DFT results

Compound	Symmetry	Case	Method	Remark	Isotropic ⁴³Ca hyperfine coupling a [MHz]	Axial ⁴³Ca hyperfine coupling b (A∥ = a + 2b) [MHz]
alpha-Al2O3	R-3c	C on Al's site next to Ca on Al's site, charge -3, spin 1/2, about C1 symmetry, nucleus: Ca with 6 O at 2.06 to 2.40 Å and 1 C at 2.75 Å, part of the defect, 2.75 Å from the atom with the most spin	HSE06	the isotropic part lacks core polarization	0.59	-0.13
wurtzite GaN	P63mc	Ca on Ga's site next to Mn on Ga's site, charge 0, spin 3/2, about Cs symmetry, nucleus: Ca with 4 N at 2.21 to 2.29 Å, part of the defect, 3.17 Å from the atom with the most spin	HSE06	the isotropic part lacks core polarization	-0.72	0.10